{"formula": "SrCdF4", "sg": "P4/mmm", "xc": "PET-MAD-S 1.6 (machine-learned potential)", "remark": "doubtful: the cell and its end members may not have kept one structure", "energy of mixing from CdF2 and SrF2 in the Fm-3m structure [meV/atom]": 24.54}